r2SCAN gives intermetallic Sc4Au3In [R-3m, rhombohedral] (under an applied pressure of 4.5 GPa) (remark: without LO-TO splitting) a highest phonon wavenumber at q = 0 (without LO–TO splitting) of 235 cm^-1. MACE-MPA-0 (machine-learned potential) predicts that intermetallic ZrZn3 [Pm-3m, cubic] (remark: without LO-TO splitting) has a highest phonon wavenumber at q = 0 (without LO–TO splitting) of 178 cm^-1. MACE-MPA-0 (machine-learned potential) gives GePb2SiTe8 [C2/m, monoclinic] (remark: without LO-TO splitting) a highest phonon wavenumber at q = 0 (without LO–TO splitting) of 182 cm^-1. r2SCAN+rVV10 gives CaSnO3 [C2/m] (remark: without LO-TO splitting) a highest phonon wavenumber at q = 0 (without LO–TO splitting) of 714 cm^-1. SevenNet-0 (machine-learned potential) gives Lu2O7Si2 [P21/c, monoclinic] (remark: without LO-TO splitting) a highest phonon wavenumber at q = 0 (without LO–TO splitting) of 1125 cm^-1. PBEsol gives tetragonal C2La (remark: without LO-TO splitting) a highest phonon wavenumber at q = 0 (without LO–TO splitting) of 1656 cm^-1. HSE06+D3(BJ) gives CMoSe2Ta [P3m1, trigonal] (remark: without LO-TO splitting) a highest phonon wavenumber at q = 0 (without LO–TO splitting) of 680 cm^-1. PBEsol predicts that Hg2STe3Zn2 [Pm, monoclinic] (remark: without LO-TO splitting) has a highest phonon wavenumber at q = 0 (without LO–TO splitting) of 241 cm^-1. HSE06 predicts that Zr3AgAl3Si2 [P-62m] (remark: without LO-TO splitting) has a highest phonon wavenumber at q = 0 (without LO–TO splitting) of 357 cm^-1. HSE06 gives BiCa2O6Sb [R-3, rhombohedral] (remark: without LO-TO splitting) a highest phonon wavenumber at q = 0 (without LO–TO splitting) of 692 cm^-1. LDA predicts that NaLiO [F-43m] (remark: without LO-TO splitting) has a highest phonon wavenumber at q = 0 (without LO–TO splitting) of 392 cm^-1. SevenNet-l3i5+D3(BJ) (machine-learned potential) gives Sr4CdS5 (strontium cadmium sulfide) [I4/mmm, tetragonal] (remark: without LO-TO splitting) a highest phonon wavenumber at q = 0 (without LO–TO splitting) of 320 cm^-1.